Within r²SCAN+rVV10, SnTeSe in Pnma is found to have an average Bader volume of Sn of 22.1 Å3, an average Bader volume of Te of 40.3 Å3 and an average Bader volume of Se of 33.2 Å3. Ti2KBr7 in P2_1/m was studied in r²SCAN+U+rVV10, where its average Bader volume of K equals 24.8 Å3, its average Bader volume of Ti equals 10.3 Å3 and its average Bader volume of Br equals 35.9 Å3. Within r²SCAN+rVV10, Pb2FrCl5 in I4/mcm is found to have an average Bader volume of Fr of 40.6 Å3, an average Bader volume of Pb of 22.8 Å3 and an average Bader volume of Cl of 31.2 Å3. ordered Hf0.5Ti2.5C2 in C2/m was studied in r2SCAN, where its average Bader volume of Hf equals 10.6 Å3, its average Bader volume of Ti equals 12.1 Å3 and its average Bader volume of C equals 13.9 Å3.